DFT results

Fe (111) surface (Fm-3m), 3.9 Å thin film
functional: r2SCAN
remark: doubtful
surface energy per unit area: 2.76 J m⁻²
observed: Fe (α (bcc), Im-3m): mean surface energy 2.2 J/m²